First-principles data

compound, space group, system, functional, remark, result
BiGeTe3, C2/m, -, r²SCAN+rVV10, -, vibrational free energy (50 K) 14 meV/atom; vibrational free energy (100 K) 5 meV/atom; vibrational free energy (200 K) -29 meV/atom; vibrational free energy (298 K) -75 meV/atom; vibrational free energy (600 K) -261 meV/atom; vibrational free energy (1000 K) -567 meV/atom
GaAl2N3, Cc, -, r2SCAN, signs depend on the cell's orientation, piezoelectric stress coefficient (e31) 0.26 C/m²; piezoelectric stress coefficient (e32) 0.26 C/m²; piezoelectric stress coefficient (e33) -0.53 C/m²; piezoelectric stress coefficient (e35) 0.00 C/m²
MoO3, Pc, -, r²SCAN and r²SCAN+rVV10, signs depend on the cell's orientation, Pockels coefficient (r31) -8.96 pm/V; Pockels coefficient (r21) -7.16 pm/V; Pockels coefficient (r11) -6.49 pm/V; Pockels coefficient (r51) 5.36 pm/V
δ-TaON, -, temp. 300 K, r2SCAN, -, lattice thermal conductivity (a) 16 W/(m K); lattice thermal conductivity (b) 16 W/(m K); lattice thermal conductivity (c) 6.7 W/(m K)
hexagonal ZrO, P-62m, temp. 600 K, r2SCAN, "metallic, and in good metals electrons carry most of the heat; the lattice part leaves out scattering by electrons, so may be too high", lattice thermal conductivity (a) 17 W/(m K); lattice thermal conductivity (b) 17 W/(m K); lattice thermal conductivity (c) 18 W/(m K)
Pr2O2Te, I4/mmm, at 300 K, r2SCAN, -, median free path (heat carriers) 17 nm; median speed (heat carriers) 2.3 km/s; median lifetime (heat carriers) 9.0 ps
ThP2S6, P4_2/m, -, r²SCAN+rVV10 and r²SCAN, -, strongest infrared line 603 cm-1; strongest infrared line's intensity 917 km/mol; total infrared intensity 2822 km/mol; highest polar longitudinal frequency 633 cm-1
Ba3SrCa2Te6, C2/m, -, r²SCAN+rVV10, -, mean on site force constant (Ba) 65 N/m; mean on site force constant (Sr) 67 N/m; mean on site force constant (Ca) 51 N/m; mean on site force constant (Te) 63 N/m